compound & space group & theory & shear modulus μ [GPa] & modulus of elasticity [GPa] \\
\hline
CoCdS2 & I-42d, No. 122 & r²SCAN+rVV10 & 24 & 64 \\
stannite ZnCu$_2$SiTe$_4$ & - & GGA-PBEsol & 27 & 69 \\
La3Bi5O8I4Cl4 & Cmm2 & r²SCAN+rVV10 & 27 & 66 \\
trigonal Al$_{35}$GdN$_{36}$ & P3m1 & r²SCAN & 123 & 308 \\
triclinic Al$_5$Ag$_3$S$_9$ & P1 & r²SCAN & 21 & 54 \\
hexagonal Ta$_4$Pt$_2$N$_3$ & P6$_3$/mmc & GGA-PBEsol & 145 & 375 \\
cubic CuRhNi$_6$ & Fm$\bar{3}$m & r²SCAN & 97 & 252 \\
Ti9W2O24 & C222 & r²SCAN+U & 52 & 141 \\
hexagonal NbNaSe$_2$ & P6$_3$/mmc & r²SCAN+rVV10 & 46 & 113 \\
cubic Bi$_8$CuNi$_8$Li$_7$ & Fm$\bar{3}$m & r²SCAN+rVV10 & 39 & 95 \\
tetragonal In$_2$Nb$_5$Te$_2$ & I4/mmm & GGA-PBEsol & 30 & 79 \\
orthorhombic AlLiCs$_2$As$_2$ & Ibam & r²SCAN+rVV10 & 17 & 41 \\
tetragonal Al$_2$ZnPt$_2$Si & I$\bar{4}$2d & r²SCAN & 29 & 81 \\
rhombohedral Ti$_4$Ga$_2$N$_3$ & R$\bar{3}$m & r²SCAN & 109 & 273 \\
monoclinic Al$_6$Sc$_4$MgO$_{16}$ & C2 & r²SCAN & 87 & 224 \\
Mn4FeCo3 & Immm & r²SCAN & 94 & 233 \\
orthorhombic Sn$_4$La$_5$ & Pnma & r²SCAN & 23 & 60 \\
cubic IrScTe & F$\bar{4}$3m & r²SCAN & 61 & 160 \\
orthorhombic Au$_2$PtCs$_2$ & Cmce & r²SCAN+rVV10 & 19 & 49 \\
trigonal Zr$_{14}$N$_{15}$ & P$\bar{3}$m1 & r²SCAN & 132 & 336 \\
Ga4Te3Se & P63/mmc & r²SCAN+rVV10 & 17 & 42 \\
hexagonal TlB$_2$C$_6$ & P6/mmm & r²SCAN & 52 & 133 \\
triclinic Li$_{29}$Zn$_2$O(CN$_2$)$_{15}$(NH$_2$) & P1 & r²SCAN & 16 & 42 \\
hexagonal Al$_8$Th$_3$Sr & P6/mmm & r²SCAN & 56 & 136 \\